Simulation summary

TASK predicts that an O vacancy near the interface of SiO2 on Si3N4 (0.4 Å into the amorphous SiO2 from interface 1, at a site bonded to 2 Si) (remark: one site in one model; shallow levels aren't counted; the carrier is trapped on other atoms nearby) has a stable charge with the Fermi level at the VBM of amorphous Si3N4 of 0.00 e and a stable charge with the Fermi level at the CBM of amorphous Si3N4 of -2 e.